First-principles data

## wurtzite BeO in P63mc, B on Be's site next to a vacancy of Be, in its lowest form at each charge
HSE06 results
remark: not checked against measurements
lowest principal value of the force dipole tensor at defect charge q = -1, Fermi level at the top of the valence band (positive when it dilates the crystal): -2.7 eV
middle eigenvalue of the elastic dipole tensor, charge state -1, E_F at the valence band maximum (positive for lattice expansion): 3.3 eV
largest elastic dipole eigenvalue at charge -1, Fermi energy at the valence-band maximum (positive if the lattice expands): 3.5 eV

## C in Fd-3m, Al on C's site next to interstitial C, charge -2, spin 1/2, about Cs symmetry, nucleus: C with 4 C at 1.44 to 1.58 Å, 2.22 Å from the atom with the most spin, mean of 2 alike
r2SCAN on HSE06 geometries results
spin-up minus spin-down electron count in the atom's Voronoi cell: 0.041 electrons

## gas-phase formation of Si(OCH3)(OH)3 and CH3OH from Si(OCH3)2(OH)2 and H2O by protonolysis
CCSD(T)//ωB97X-D3(BJ) results
remark: the same calculation in ωB97M-V missed its lab check on activation energies
298 K activation enthalpy for the singlet channel measured from the separated-reactant asymptote: 80.8 kJ/mol

## Zn in place of one Ti atom 3.8 Å below the Si/Ti-terminated Ti5Si3(0001) surface
r2SCAN+rVV10 on rescaled rev-vdW-DF2 geometries results
remark: the same calculation in rev-vdW-DF2 missed its lab check on pure metals; the slab may have a lower magnetic state
Zn_Ti defect formation energy with chemical potentials from solid Zn and solid Ti: 1.66 eV

## pristine α-Al2O3(0001), ordered monolayer of the thiol C12H23F3S (R-SH → RS* + H*, R = 12,12,12-trifluorododecyl, H* on a surface anion)
optB88-vdW on rev-vdW-DF2 geometries results
remark: not checked against measurements; a small difference, which magnifies errors; at one density or more, protons moved, so the layer isn't quite the equation's product; at one density or more, includes a rearrangement of the surface; at one density or more, a surface atom has sunk, which raises the work function, and another form may be as low
ΔE_rxn per additional molecule for a coverage change from 3.41 to 3.83 nm⁻² (exothermic if negative): -3.2 eV

## c-diindium trioxide, vanadium at the indium position, charge +1, spin 1/2, on the In site with 6 O at a mean 2.19 Å, about C2 symmetry, nucleus: In with 6 O at 2.13 to 2.26 Å, 3.35 Å from the atom with the most spin, mean of 2 alike
PBEsol on HSE06 geometries results
spin-up minus spin-down electron count in the atom's Voronoi cell: 0.010 electrons

## the gas-phase ion-pair formation e⁻ + Pt(CO)3(PMe3) → Pt(CO)2(PMe3)⁻ + CO⁺ + e⁻
B2GP-PLYP-D3(BJ)//ωB97X-D3(BJ) results
remark: not checked against measurements
minimum energy thermochemically required for the reaction at 0 K: 14.32 eV

## (2×1) dimer reconstruction of silicon (100) bearing one chemisorbed hydrogen atom on each dimer atom, reaction Si-H* + W(NtBu)2(NMe2)2 → Si-NMe2* + WH(NtBu)2(NMe2) (ligand's swap with surface hydrogen), 1.18 nm² cell
HSE06-D3(BJ)//r2SCAN+rVV10 with a ωB97M-V cluster correction results
remark: not checked against measurements
adsorption energy prior to reaction (negative values indicate binding): -0.89 eV
ΔE_rxn (separated reactants → separated products): -0.04 eV
energy of the adsorbed products relative to the separated reactants, prior to desorption: -0.80 eV
energy of desorption of the volatile reaction product: 0.77 eV

## Ru(0001) + 1/4 ML O (hcp hollows, 2×2), band of the Ru-O stretch of O bonded to Mo and Ru (one mode per cell) at the reacting site after the step MoO2Cl2 → MoO2Cl* + Cl*, 1.0 nm² cell
PBEsol results
remark: not checked against measurements; the product may have lower forms
absolute IR intensity A per cell (E-field perpendicular to the surface): 0.8 km/mol

## H diffusion into the Mo(100) surface, the most weakly bound atom of an adsorbed layer of 15.1 H atoms/nm² (12 per cell), with the others left on the surface, from its most stable site on the surface to that up to 2.15 Å deep, no tunneling
rev-vdW-DF2 + harmonic transition-state theory results
remark: not checked against measurements
log₁₀[k(200 °C)/s⁻¹]: 0.2
log₁₀[k(300 °C)/s⁻¹]: 2.4
log₁₀[k(400 °C)/s⁻¹]: 4.0

## hydrogenated amorphous silicon carbide (a-SiC:H, 42 at.% H, Si40C44H60 cell), reaction Si-Si + CH3OH → Si-OCH3 + H-Si of one molecule with one Si-Si bond, at one 2.39 Å bond picked for a low transition state, with the attacked Si bonded to 2 C and 2 Si, and the leaving Si to 1 H, 2 C and 1 Si at angles of 98°, 116° and 116° to the bond, in the product
r2SCAN+rVV10 results
remark: the glass is a bond-switching model
internuclear distance r(Si–Si), attacked atom to leaving atom: 3.73 angstrom
distance between the attacked Si and the O of the molecule: 1.67 angstrom
distance d(O–H) between the molecule's O and the H being transferred: 2.49 angstrom
distance between the leaving Si and the transferred H: 1.48 angstrom

## a shorted capacitor of polar (Pca21) Hf0.5Zr0.5O2 (001) between W(110) electrodes, 8 cation planes thick, ordered alloy, bcc W strained to fit the film, abrupt single-domain model, polarization counted from cubic fluorite, with 1/6 O added for each outermost cation at its top interface, at the bottom electrode
TASK on r2SCAN+rVV10 geometries results
remark: the same calculation in r2SCAN+rVV10 missed its lab check; includes any change in the interface's bonding
Φ_n(P away from electrode) − Φ_n(P toward electrode): -0.49 eV